{"formula": "Rh(MeCp)(chd) adsorbed on Rh(211) precovered with 1.7 (MeCp) per nm²", "case": "1.78 nm² cell, chd: 1,3-cyclohexadiene", "xc": "r²SCAN+rVV10//rev-vdW-DF2", "remark": "the same calculation in rev-vdW-DF2 missed its lab check on clean surfaces; an adsorbed state may be short-lived; the layer has a lower arrangement that the search missed; the slab's lower magnetic state isn't used", "adsorption energy (negative values indicate binding) [eV]": -3.05}
{"formula": "Si₀.₅Ge₀.₅(100)-(2×1) slab whose dimer atoms each carry one H", "case": "C atom (in C4H12NSi; bonded to 3 H and C; one of 2 alike) of the adsorbed product of the step Si-H* + SiH2(NEt2)2 → Si-SiH2(NEt2)* + HNEt2, surface coverage 0.82 nm⁻²", "xc": "PBEsol ΔSCF on r²SCAN+rVV10 geometries", "remark": "its lab check passed, but had no case like this; one random arrangement of the alloy; the product may have lower forms", "C 1s binding energy (referenced to the vacuum level of the adsorbate-free surface, calibrated to one measured line) [eV]": 289.41}